DFT results

At the DFT-PBEsol level, a neutral vacant nickel site (site 3 of 3) in Mn3FePt2Ni6 in Pmm2, orthorhombic (24-atom cell) shows a mean outward relaxation of the nearest neighbours around the defect of -0.016 Å and a maximum host-atom displacement Δr_max of 0.091 Å.

According to DFT (LDA), Si4AsN3O2 in P1, triclinic has a formation energy of -1.5 eV per atom.

According to DFT (LDA), the Cs2GeI4(100) surface in I4/mmm, tetragonal (8.7 Å film) (remark: doubtful: it includes the strain energy of another functional's geometry) has an E_surf of 0.2 J m-2.

According to SevenNet-l3i5 (machine-learned potential), Ti3MnFe2 in P4/mmm, tetragonal has a Voigt–Reuss–Hill shear modulus of 55.68 GPa, an E_VRH of 153.9 GPa, a C11 of 338.1 GPa, a C12 of 164.3 GPa, a C13 of 154.2 GPa and a C33 of 338.1 GPa.

At the DFT-PBEsol level, Ti3Nb13 in Amm2, orthorhombic shows a bulk modulus of 166 GPa.

At the r2SCAN+D4+SOC level, gold replacing silver in CaAg2Zn2 in I4/mmm, tetragonal (1 in 10) shows a DOS near EF (about ±0.4 eV) of 0.407 states/eV per atom.

According to DFT-PBEsol, titanium replacing vanadium in a sheet of VSe5 (1 in 6) has a spin polarization ratio near the Fermi energy of 43.76 %, a total spin magnetic moment of the cell of 4.879 μB and a largest atomic spin magnetic moment of 1.023 μB.

At the GAM level, Co3AgPd2Sb6 in R-3, rhombohedral shows a mean atomic volume of 20 A^3/atom.

According to DFT-PBEsol, the (101) surface of Sc4WRu5 in P4/mmm (12.3 Å film) has an E_surf of 2.6 J m-2.

According to PET-OMat-S (machine-learned potential), a neutral Eu vacancy in EuRu2P2 in I4/mmm (25-atom cell, from the pure elements) has an E_form of 3.2 eV.

According to SevenNet-l3i5 (machine-learned potential), Nb6Ru7 in R-3m, rhombohedral has a C11 of 241.2 GPa, a C12 of 238.8 GPa, a C13 of 187.0 GPa, a C33 of 280.0 GPa and a C44 of -8.21 GPa.

At the SevenNet-0 (machine-learned potential) level, molybdenum replacing iron in L21 FeCo2Ge (1 in 8) shows a substitution energy E_sub of 0.6 eV.

According to DFT (LDA), the CaRhIrSn2(100) surface in P4/nmm, tetragonal (4.4 Å film) (remark: doubtful: it includes the strain energy of another functional's geometry) has an E_surf of 1.1 J m-2.

At the r2SCAN+SOC level, the Ta4WRu(110) surface in P4/mmm, tetragonal (4.5 Å film) shows a DOS near EF (about ±0.2 eV) of 1.311 states/eV per atom.

At the DFT-PBEsol level, Zr3PtN in Cmcm shows a DOS near EF (about ±0.2 eV) of 0.518 states/eV per atom, a Voigt–Reuss–Hill shear modulus of 85.25 GPa, an E_VRH of 221.4 GPa, a Hill-averaged Poisson ratio of 0.298, a longitudinal sound velocity vl (polycrystalline) of 5.554 km/s and a transverse acoustic velocity vT in polycrystalline form of 2.977 km/s.

According to DFT-r2SCAN, a neutral vacant palladium site in Li2PdTeO6 in R3, rhombohedral (40-atom cell, from the pure elements) has an E_form of 7.6 eV.

At the HLE17 level, Nb substituting for Si in β-cristobalite SiO2 in I-42d (1 in 16) shows a total spin magnetic moment of the cell of 1 μB and a largest atomic spin magnetic moment of 0.806 μB.

At the DFT-PBEsol level, tin replacing gallium (site 2 of 4) in Ga4Al4As5Sb3 in P3m1, trigonal (1 in 12) shows a substitution energy E_sub of 0.9 eV.

At the HSE03 level, inverse Heusler Fe2CoSi in F-43m (remark: doubtful: the cells may be in different spin or electronic states, so their differences needn't come from the stated change) shows a DOS near EF (about ±0.4 eV) of 0.562 states/eV per atom and a spin polarization ratio near the Fermi energy of -48.93 %.

According to DFT-PBEsol, Y3Pt2Cd4 in C2/m, monoclinic has a mean atomic volume of 22 A^3/atom.

According to r2SCAN+rVV10+SOC, the (10-10) surface of LaRuZn in P-62m (6.0 Å film) has a computed electronic band gap of 0.0 eV.

According to DFT-PBEsol, a neutral vacant scandium site (5-fold site) in Sc8As3PTe3 in R-3m, rhombohedral (30-atom cell, from the pure elements) has an E_form of 2.4 eV.

At the SevenNet-0 (machine-learned potential) level, ruthenium replacing titanium in TiRh3 in Pm-3m, cubic (1 in 8) shows a substitution energy E_sub of 3.1 eV.

According to DFT-HSE06, Pt6In8Si in R-3, rhombohedral has a formation energy of -0.6 eV per atom.

At the DFT-r2SCAN level, Ti8Co3Ni in C2/m, monoclinic shows a mean atomic volume of 14 A^3/atom.

At the BLYP level, the ZrNb2WN4(11-20) surface in P3m1, trigonal (7.4 Å film) (remark: doubtful: it includes the strain energy of another functional's geometry) shows an E_surf of 1.6 J m-2.

At the DFT-HSE06 level, tin replacing aluminum (site 1 of 2) in calcium monoaluminate (CaAl2O4) in P21/m, monoclinic (1 in 8) shows a cell length a of 5.715 Å, a cell length b of 3.804 Å, a unit-cell parameter c of 7.157 Å, an average distance from the dopant site to its 6 nearest neighbors of 2.156 Å and a relative variation of the volume per atom of 5.614 %.

According to DFT-HSE06, BeZnSe2 in Pmc21, orthorhombic has a computed widest band gap in the vicinity of the Fermi level of 3.415 eV and a computed HOMO-LUMO energy gap ΔEHL of 3.415 eV.

According to DFT-r2SCAN, BaAu4In6 in P-6m2 has a cell length a of 8.224 Å and a unit-cell parameter c of 4.420 Å.

According to DFT-r2SCAN, a neutral Hf vacancy (site 2 of 2) in a sheet of Hf2ZrS4Se2 (36-atom cell, from the pure elements) has an E_form of 8.3 eV.

At the DFT (LDA) level, nickel replacing germanium in A15 Mo3Ge (25% Ni) shows a DOS near EF (about ±0.4 eV) of 0.595 states/eV per atom.

According to PET-OMAD-S (machine-learned potential), Pb3Sn3S4TeSe in Cm, monoclinic has a Voigt–Reuss–Hill shear modulus of 25.21 GPa, an E_VRH of 65.03 GPa, an ω_max(Γ) of the simulation cell of 215.0 1/cm, a mixing enthalpy with respect to P3m1 Pb3Sn3S4Se2 and P3m1 Pb3Sn3S4Te2 of 3.979 meV per atom, a Hill-averaged Poisson ratio of 0.290 and a longitudinal sound velocity vl (polycrystalline) of 3.511 km/s.